| compound | case | functional | remark | result |
|---|---|---|---|---|
| W (110), bare | reaction Mo(PhEt)2 → C16H19Mo* + H* (by C-H scission; Mo(PhEt)2 = bis(ethylbenzene)molybdenum) at a full inhibitor layer of (dimethylamino)trimethylsilane (bound by SiMe3(NMe2) → SiC5H14N* + ½ H2; 2.0 per nm²), less one molecule per cell,, 1.48 nm² cell | r2SCAN+rVV10 | - | r‡(C–H) for the reacting atoms 1.45 angstrom; r‡(H–W) for the reacting atoms 2.04 angstrom; r‡(C–W) for the reacting atoms 2.30 angstrom |
| Ru (0001), bare | reaction Ru(EtCp)(NC4H4) → C11H12NRu* + H* (by C-H scission; Ru(EtCp)(NC4H4) = (ethylcyclopentadienyl)(pyrrolyl)ruthenium) at a full inhibitor layer of butanethiol (bound by BuSH → C4H9S* + ½ H2; 5.7 per nm²), less one molecule per cell,, 1.57 nm² cell | r2SCAN+rVV10 | an unconfirmed saddle | r‡(C–H) for the reacting atoms 1.59 angstrom; r‡(H–Ru) for the reacting atoms 1.68 angstrom; r‡(C–Ru) for the reacting atoms 3.14 angstrom |